Computed values

Crystal & Case & Method & Remark & ¹⁷O QCC (C_Q) [MHz] \\
\hline
a-InGaZnO$_{4}$ at a low density of 5.53 g/cm³ & O atom (bonded to 2 In and 1 Ga; 2.58 Å from the defect) at interstitial H (charge -1; as a hydroxyl; nearest metals Ga at 2.3 Å, Zn at 2.6 Å, In at 2.8 Å, In at 2.8 Å and Zn at 2.9 Å) & LAK on r2SCAN geometries & such values missed their lab check; a learned potential made the glass; it may ionize in a larger cell; metals trap two of the electrons, and in HSE06 such forms are almost never as stable as charge +1; includes a lasting rearrangement of the glass & 5.45 \\